| Compound | Symmetry | System | Method | Remark | Result |
|---|---|---|---|---|---|
| (2×1) Si(001) with H termination everywhere else | - | band of the antisymmetric Ge-H stretch of GeH3 bonded to Si (mixed with the antisymmetric Ge-H stretch of GeH3 bonded to Ge; 2 modes per cell) at the reacting site after the step Ge2H6(g) → GeH3* + GeH3* (at the two atoms of one dimer (bare Si and bare Ge)), 2.4 nm² cell | GGA-PBEsol | not checked against measurements; the product may have lower forms | out-of-plane IR intensity per cell 3.0 km/mol |
| 8-formula-unit KTaO₃ perovskite supercell with 6 Nb substituted for Ta | - | one quasi-random cell, stress-free, space group Cm, pseudocubic axes a ≤ b ≤ c | PBEsol on r2SCAN+rVV10 geometries | this method missed its lab check; one mode may be slightly unstable | ion-clamped dielectric constant in the a direction 5.60; ε_∞ along b 5.60; electronic (ion-clamped) permittivity along c 5.48 |
| gaseous P(SiH3)3 | - | name: tris(silyl)phosphine | binary-encounter-Bethe (BEB) theory on G0W0 levels//ωB97X-D3(BJ) | not checked against measurements | electron-impact TICS at 10 eV 0.0683 Å²; electron-impact TICS at 12 eV 0.870 Å²; electron-impact TICS at 15 eV 3.64 Å²; electron-impact TICS at 20 eV 8.45 Å²; electron-impact TICS at 30 eV 14.5 Å²; electron-impact TICS at 50 eV 17.9 Å² |
| a Ga dangling bond (backed by three N) with added Br near the interface of SiO2 on the polar faces of GaN | - | 0.7 Å into the GaN from interface 1, the Ga face, (0001), of GaN against SiO2 | HISS | one site in one model; a lower structure may be missing; the passivant also bonds to other atoms; the passivant doesn't stay bonded at the defect; the defect moves or rebonds away from this site; the same calculation in HSE06 missed its lab check | thermodynamic charge-state transition energy (+2/0) from the valence band top of GaN 0.95 eV |
| Ge₄Se₃S | #2 | Zn interstitial (Znᵢ), an ordered alloy, with the pure elements as reservoirs | HSE06 hybrid DFT | a lower state may be missing; not checked against measurements | energy of defect formation with the Fermi level at the gap centre 0.78 eV; thermodynamically stable charge state at E_F = E_VBM + E_g/2 2 e; E_f(q = +2, E_F = E_VBM) -0.68 eV; E_f(q = 0, E_F = E_VBM) 0.86 eV |
| amorphous multicomponent oxide with In, Ga and Zn cations in a mole ratio of 2:1:2 | - | In atom (bonded to 6 O at 2.08 to 2.43 Å), defect-free, quenched sample 7 | r2SCAN meta-GGA | such values missed their lab check, which had only other elements; a learned potential made the glass | ¹¹⁵In quadrupole coupling C_Q (eQV_zz/h) -228 MHz; quadrupolar asymmetry parameter η_Q 0.78 |
| C | #227 | substitutional Au impurity (AuC), charge -1, spin 1, about C3v symmetry, nucleus: C with 3 C at 1.47 to 1.50 Å and 1 Au at 1.91 Å, 1.91 Å from the atom with the most spin, mean of 3 alike | r2SCAN on HSE06 geometries | - | spin density integrated over the atom's Voronoi cell 0.317 electrons |
| bulk GaAs (F-43m) in which 1.56% of the gallium sites are occupied by scandium (impurity density 3.4×10²⁰ cm⁻³) | - | periodic array of neutral dopants, at the undoped r2SCAN lattice, no spin-orbit coupling | TASK on r2SCAN geometries | not checked against measurements | number of free carriers per dopant atom in the host bands 0.00 |
| polar orthorhombic (Pca21) HfO₂ with Ho on 6.25% of the cation sites and compensating vacancies on 1.56% of the O sites | - | stress-free, one quasi-random Hf30Ho2O63 cell | r2SCAN+rVV10 | - | Z*(Ho), mean 3.94 e; Z*(Hf), mean 5.17 e; Z*(O), mean -2.59 e |
| amorphous Ga-Zn oxide (Ga:Zn = 5:1) | - | O atom (bonded to 3 Ga; 3.23 Å from the defect) at an O vacancy with one H 3.9 Å away (charge +1; as H on metal; the missing O was bonded to 3 Ga; the metals nearest to the vacant site are Ga at 1.8 Å, Ga at 2.1 Å, Ga at 2.4 Å, Ga at 2.9 Å and Ga at 3.2 Å) | r2SCAN meta-GGA | such values missed their lab check; a learned potential made the glass | ¹⁷O quadrupole coupling constant (C_Q) 5.89 MHz; quadrupolar asymmetry parameter η_Q 0.70 |
| clean Mo(110) surface | - | C atom (bonded to H, 2 C and Co; one of 3 alike) of intact adsorbed CoCp2, coverage 0.89 per nm² | r2SCAN ΔSCF on r2SCAN+rVV10 geometries | not checked against measurements; partly dissociated, with a bond stretched by over 18% | shift in C 1s core ionisation energy (binding energy plus adsorbate-free surface work function) relative to carbon attached to 4 H in CH₄ gas -2.16 eV; carbon 1s chemical shift (initial-state part, relative to carbon bonded to 4 H in CH₄ vapour, after adding the work function of the surface without adsorbates) 2.03 eV; final-state (FS) term of the C 1s CLS (ref. C bound to 4 H in CH₄ gas, adsorbate-free surface WF added) -4.19 eV |
| AlAs(110) slab, otherwise clean | - | reaction CH3* + H* → CH4(g) (recombinative desorption) at two bonded surface atoms (Al-CH3 and As-H), 1.36 nm² cell | r2SCAN+rVV10 | this method missed its lab check on barriers; a higher saddle may lie on the way | activation energy E_a 1.33 eV; backward activation energy from the adsorbed product complex 1.47 eV |
| reaction Ni(tmeda)Cl2* → Ni(tmeda)Cl* + Cl* on Ni/Si-terminated NiSi(111) precovered with 5.2 Cl per nm² | - | 1.54 nm² cell, tmeda: tetramethylethylenediamine | rev-vdW-DF2 | this method missed its lab check on clean surfaces' barriers; the layer rearranges into a higher form than its reference, and a lower one may exist; the search may have missed a lower arrangement of the layer | activation barrier relative to the adsorbed reactant 0.05 eV |
| H loss from cyclo[C(CH₂CH₃)CH₂CH₂CH₂CH]* to the surface, giving cyclo[C(CH₂CH₃)CH₂CH₂CHCH]* + H*, on Co/Si-terminated CoSi₂(110) | - | - | rev-vdW-DF2 | not checked against measurements | ΔE_rxn (species adsorbed separately) 0.36 eV |
| InGaZnO₄ | - | recoiling O atom, layered, Ga/Zn-ordered structure, axes b < a < c, bonded to 1 Ga and 3 In, 182-atom cell at 0 K, kicked about 3° off [100], 62° from pointing at a bonded neighbour, on a line that passes 0.9 Å from the In atom 3.9 Å ahead, one trajectory after a recoil of 14.3 eV | r2SCAN molecular dynamics | may be off, as a trajectory didn't conserve energy well | recoil atom displacement after 2.57 fs 0.34 angstrom; recoil atom displacement after 4.28 fs 0.56 angstrom; recoil atom displacement after 6.02 fs 0.77 angstrom; recoil atom displacement after 8.69 fs 1.09 angstrom; recoil atom displacement after 12.46 fs 1.50 angstrom; recoil atom displacement after 18.9 fs 2.09 angstrom |
| SiC | P63mc | N on Si's site at the C core of the basal 90° Shockley partial, 4H polytype, Burgers vector 1/3⟨1-100⟩, line along ⟨11-20⟩, glide plane (0001), core structure: glide set, with the double-period reconstruction, one defect per 12.3 Å of line | HSE06 on r2SCAN geometries | the same calculation in r2SCAN missed its lab check in Si | segregation energy from the bulk (charge state +1) to the dislocation core (charge state 0), Fermi level at mid-gap, sign chosen so that positive means attraction 1.72 eV; segregation energy to the dislocation for charge state +1, sign chosen so that positive means attraction 1.60 eV; segregation energy to the dislocation for charge state 0, sign chosen so that positive means attraction 1.98 eV; segregation energy to the dislocation for charge state -1, sign chosen so that positive means attraction 1.97 eV |
| dissociation of adsorbed Al(CH₃)₂Cl into adsorbed Al(CH₃)₂ and Cl on PF₃-precovered Al/Ir-terminated IrAl(110) (2.9 PF₃/nm²) | - | 1.02 nm² cell | harmonic transition-state theory on optB88-vdW//rev-vdW-DF2 | the same calculation in rev-vdW-DF2 missed its lab check on clean surfaces' barriers; a bond is so stretched that an adsorbate may be little more than its pieces; it may split as it lands; no saddle was found on the path; may be too fast, as any rise to the separated fragments isn't counted | log₁₀ of the forward rate constant k_f (s⁻¹) at 200 °C 9.6; log₁₀ of the forward rate constant k_f (s⁻¹) at 300 °C 10.3; log₁₀ of the forward rate constant k_f (s⁻¹) at 400 °C 10.9 |
| HfZrO4 | Pc | Ti on Hf's site next to Y on Zr's site, polar orthorhombic phase, Hf and Zr in alternate (001) planes, charge -1 | r2SCAN meta-GGA | - | avg. Bader charge (2 O sites, 3.1 Å from defect center) -1.33 e; atoms-in-molecules (AIM) charge of one oxygen atom 3.3 Å from the defect's center -1.33 e; atoms-in-molecules (AIM) charge of one oxygen atom 3.5 Å from the defect's center -1.34 e; atoms-in-molecules (AIM) charge of one oxygen atom 3.7 Å from the defect's center -1.35 e; atoms-in-molecules (AIM) charge of one oxygen atom 3.8 Å from the defect's center -1.32 e; atoms-in-molecules (AIM) charge of one oxygen atom 3.9 Å from the defect's center -1.31 e |
| MgAl2O4 spinel | Fd-3m | Ir on Mg's site | DD-RSH-CAM | spin-orbit coupling matters here, and is left out; less sure for a partly filled d or f shell; the host's gap may be too wide | charge-state transition level (2+/3+) referenced to the VBM 2.29 eV; charge-state transition level (2+/3+) under the CBM 6.94 eV; charge-state transition level (+/2+) referenced to the VBM 3.14 eV; charge-state transition level (+/2+) under the CBM 6.09 eV; charge-state transition level (0/+) referenced to the VBM 3.97 eV; charge-state transition level (0/+) under the CBM 5.27 eV |
| bare, unpassivated (001) surface of the monoclinic polymorph of HfO₂ | - | surface Hf atom (bonded to 6 O, and to F of the adsorbate; 1.2 Å below the adsorbate-free surface's top heavy atom) beside reacted NF3 (split into N (on O) and 3 × F (on Hf)), coverage 0.95 per nm² | r2SCAN on r2SCAN+rVV10 geometries | the surface is metastable, as it has a lower form; other products may be lower | ground-state QTAIM charge of Hf 2.64 e; Bader charge of Hf with the core hole (hole charge included) 2.79 e |
| t-Hf₀.₅Zr₀.₅O₂:La (P42/nmc) with 12.5% La on the cation sublattice and 3.12% charge-compensating V_O on the O sublattice | - | clamped to the polar phase's (001) plane at -2% biaxial strain, in its own lowest orientation, one quasi-random Hf14Zr14La4O62 cell | r2SCAN meta-GGA | the same calculation in r2SCAN+rVV10 missed its lab check; the tetragonal cell is distorted, and is tetragonal only on average | excess energy over the monoclinic thin film -28.0 meV per formula unit |
| amorphous multicomponent oxide with In, Ga and Zn cations in a mole ratio of 2:1:3 | - | O atom (bonded to 1 In, 1 Ga and 1 Zn; 3.99 Å from the defect) at two interstitial H from a split H2 (charge 0; as one H on metal and a hydroxyl; the metals nearest to either H are Zn at 1.7 Å, Zn at 1.8 Å, Zn at 2.2 Å, In at 2.6 Å and In at 2.8 Å) | LAK on r2SCAN geometries | such values missed their lab check; a learned potential made the glass | ¹⁷O quadrupole coupling constant (C_Q) 4.33 MHz |
| Ti₂AlC | #194 | Fᵢ migration, in the fastest direction, within the (001) plane | RPBE + harmonic transition-state theory on rescaled r2SCAN geometries and vibrations | not checked against measurements; one saddle of the network is mostly a move of host atoms, with an assumed prefactor | log₁₀[D(100 °C)/(m² s⁻¹)] -18.0; log₁₀[D(400 °C)/(m² s⁻¹)] -12.8; log₁₀[D(800 °C)/(m² s⁻¹)] -10.3; activation energy for diffusion from the Arrhenius slope at 400 °C 0.87 eV; log10 D_0 (D_0 in m²/s, T = 400 °C) -6.3 |
| ZrN | #225 | S interstitial (Sᵢ), S takes a site of N and pushes that atom out, under 1 bar each of H2S and H2, if no compound forms | PBEsol on rescaled r2SCAN geometries | not checked against measurements; the lowest interstitial has a host atom off its site, which may take a high barrier to reach; in the undisturbed crystal it would dissolve less, bind to vacancies much more strongly and perhaps move faster; the small cell strains the interstitial, raising its energy | log₁₀ solubility of S (S/host atomic ratio) at 100 °C -76.8; log₁₀ solubility of S (S/host atomic ratio) at 400 °C -43.4; log₁₀ solubility of S (S/host atomic ratio) at 800 °C -27.8 |